## Au₃Pt, (11-20) surface slab, roughly 7 Å in thickness, a {110} face of the cubic parent, outermost gold substituted with palladium
GGA-PBEsol results
WF: 4.8 eV

## (1 0 0)-oriented CuGe₂LaRh surface [No. 119], 8.4 Å thin film
HSE03 results
WF: 3.7 eV

## Rh4PtAl5 [P4/mmm], (110) surface, 8.3 Å film
HISS results
WF: 4.8 eV

## (1 0 0)-oriented Ga₂MgPtSr surface [No. 44], 4.4 Å thin film
HSE results
WF: 2.8 eV